Computed values

## Si(OEt)4 adsorbed on Si(100)-(2×1), with one H on each dimer atom, coverage 0.85 per nm², intact
r2SCAN+rVV10 results
energy cost of deforming the surface to its adsorbed geometry: 0.00 eV
deformation energy of the adsorbate: 0.02 eV
interaction energy of the deformed adsorbate and surface: -0.55 eV
ΔEc,nl on adsorption (nonlocal dispersion term): -0.46 eV

## N₂H₄/α-quartz SiO₂(0001), geminal silanol density 9.7 nm⁻², coverage 0.70 per nm², intact
r2SCAN+rVV10 results
energy cost of deforming the surface to its adsorbed geometry: 0.36 eV
deformation energy of the adsorbate: 0.03 eV
interaction energy of the deformed adsorbate and surface: -1.12 eV
ΔEc,nl on adsorption (nonlocal dispersion term): -0.15 eV
ΔZPE_ads: 0.08 eV
highest harmonic vibrational frequency of the adsorbate: 3549 cm^-1

## RuCp2 adsorbed on amorphous Al2O3 with 7.2 OH per nm², coverage 0.90 per nm², intact
r2SCAN+rVV10 results
remark: one small patch, and a learned potential made the glass; the surface is metastable, as it has a lower form
energy cost of deforming the surface to its adsorbed geometry: 0.05 eV
deformation energy of the adsorbate: 0.01 eV
interaction energy of the deformed adsorbate and surface: -0.92 eV
ΔEc,nl on adsorption (nonlocal dispersion term): -0.53 eV

## CO₂/H(1 ML, fcc)/Ru(0001), coverage 0.99 per nm², intact
r2SCAN+rVV10 results
energy cost of deforming the surface to its adsorbed geometry: 0.00 eV
deformation energy of the adsorbate: 0.00 eV
interaction energy of the deformed adsorbate and surface: -0.20 eV
ΔEc,nl on adsorption (nonlocal dispersion term): -0.14 eV
ΔZPE_ads: 0.01 eV
highest harmonic vibrational frequency of the adsorbate: 2401 cm^-1

## SiHMe3 adsorbed on amorphous HfO2 with 6.7 OH per nm², coverage 0.84 per nm², intact
r2SCAN+rVV10 results
remark: one small patch, and a learned potential made the glass
energy cost of deforming the surface to its adsorbed geometry: 0.06 eV
deformation energy of the adsorbate: 0.05 eV
interaction energy of the deformed adsorbate and surface: -0.86 eV
ΔEc,nl on adsorption (nonlocal dispersion term): -0.42 eV